Simulation summary

Formula; Case; Method; Remark; Quadrupole coupling eQVzz/h of ⁹³Nb [MHz]
m-HfO2; C–Nb defect pair (CO–NbHf), charge 0, spin 1/2, on the O site with 4 Hf at a mean 2.20 Å, about C1 symmetry, nucleus: Nb with 6 O at 1.95 to 2.30 Å and 1 C at 2.00 Å, part of the defect, 2.0 Å from the atom with the most spin; PBEsol on HSE06 geometries; "not checked against measurements; this charge is never the stable one"; 102